First-principles data

crystal & symmetry & system & observed & method & remark & result \\
\hline
ordered Mn$_{3}$GaSn$_{0.5}$Si$_{1.5}$ & Cmmm, no. 65 & - & - & MACE-MPA-0 (machine-learned potential) & - & transverse speed of sound in a polycrystal 2.720 km/s; elastic Debye temperature 383.1 K \\
KClF$_{6}$ & R-3, no. 148 & - & - & MGGAC & - & hole mass (harmonic mean over directions) 4.160 m_e \\
In2B2AsSb3 & Pmm2 & - & - & DFT-PBEsol & - & lowest optical phonon at the zone centre (negative if imaginary) 31.95 cm⁻¹ \\
PbAg$_{2}$S$_{2}$ & P-3m1, no. 164 & - & - & DFT (LDA) & doubtful: the gap is so narrow that the bands may be crossed or inverted & calculated smallest direct gap 0.177 eV \\
YScInN$_{3}$ & I4mm, no. 107 & -0.8% biaxial strain in the (001) plane & - & DFT-HSE06 & - & calculated band gap 1.72 eV \\
Sc$_{3}$InS$_{6}$ & R3, no. 146 & - & - & r2SCAN+rVV10+SOC & - & mean electron mass 0.75 m_e \\
Mo2Si & I4/mcm & - & - & DFT-PBEsol & without LO-TO splitting & top optical phonon 483 cm-1 \\
L12 Ni3Mn & Pm-3m & on the lattice of Ni3Pd & unstrained Ni3Mn (Pm-3m): ordered moment = 3.18 μB (for Mn, ordered alloy, average Mn moment) & WC & - & density of states within about 0.2 eV of the Fermi level 1.078 states/eV per atom; spin polarisation near the Fermi level 3.45 %; largest spin moment on one atom 3.217 μB \\